First-principles data

Task: estimate the GGA-PBEsol result for a (001)-oriented surface of AlNiRu (Cmcm, no. 63) (7.5 Å film).
Answer: E_surf 2.3 J m⁻²

Task: estimate the HSE result for a (010)-oriented surface of Cd2O6WZn (P21/c, no. 14) (11.0 Å film).
Answer: EA 3.8 eV

Task: estimate the r²SCAN result for a (10-10)-oriented surface of CdS2Sn (P63mc, no. 186) (14.1 Å film) (remark: doubtful: the cells may differ in a second way, such as a distortion that only some of them made, so their differences needn't come from the stated change).
Answer: calculated bandgap 1.3 eV

Task: estimate the LDA result for a (11-20)-oriented surface of Al3As2InN2 (P3m1, no. 156) (3.6 Å film).
Answer: ionization potential (IP) 5.7 eV

Task: estimate the HSE result for AsHf2Mg2Pt4Sb3 (C2, no. 5) (remark: doubtful: it includes the strain energy of another functional's geometry).
Answer: ΔE_mix vs. I-42d MgHfPt2Sb2 and I-42d MgHfPt2As2 12.11 meV atom⁻¹

Task: estimate the PET-OMAD-S (machine-learned potential) result for As3Nb2 (C2/m, no. 12).
Answer: compression modulus 86 GPa

Q: What does GFN1-xTB (tight binding) give for MoSe8TiW2 (Pmm2, no. 25) (remark: doubtful: it relaxed to a cell whose proportions differ from the given one's by over 8%)?
A: The electronic density of states near the Fermi level (within about 0.4 eV) is 0.438 states/eV per atom.

Q: What does HSE give for the (11-20) surface of YPdAs (P63mc) (8.6 Å film) (remark: doubtful: this k-mesh is coarse for a metal)?
A: The ionization potential (IP) is 4.0 eV.

Q: What does HSE give for Si substituting for Sb (next to 2 Al and 2 In) in Al3GaInSb5 (P1, no. 1) (1 in 15)?
A: The calculated widest band gap in the vicinity of the Fermi level is 1.224 eV and the calculated highest occupied to lowest unoccupied eigenvalue gap is 0.000 eV.

Q: What does PET-OMat-S (machine-learned potential) give for a neutral Fe antisite on the Pt site in CoFe5Pt2 (I4/mmm, no. 139) (32-atom cell, from the pure elements)?
A: The E_f is 1.0 eV.

Q: What does HSE give for the (010) surface of Sc7Ge2Te2 (Imm2) (13.7 Å film) (remark: doubtful: it includes the strain energy of another functional's geometry)?
A: The E_surf is 1.5 J m⁻².

Task: estimate the OFR2 result for Ni7Sn (Fm-3m, no. 225).
Answer: electronic density of states near the Fermi level (within about 0.4 eV) 1.219 states/eV per atom, near-EF spin polarization -48.95 % and largest on-site spin moment 0.685 μB

Q: What does r²SCAN give for BaH4Ti (R-3m, no. 166)?
A: The a-axis lattice constant is 3.535 Å, the c is 19.57 Å, the calculated density is 4.451 g/cm3, the mean nearest-neighbour (NN) spacing is 2.029 Å and the shortest interatomic distance is 1.838 Å.

Task: estimate the r²SCAN result for a (101)-oriented surface of InLaOSe2 (P4/nmm, no. 129) (7.8 Å film).
Answer: E_surf 0.5 J m⁻²

Q: What does MACE-MPA-0 (machine-learned potential) give for GeNi3Si2Ti3 (P-62m, no. 189)?
A: The min. optical phonon freq. at Γ (imag. as negative) is 117.3 1/cm.

Q: What does TM give for CaMg4Ge3 (P4/mmm)?
A: The V/N is 21 A^3/atom.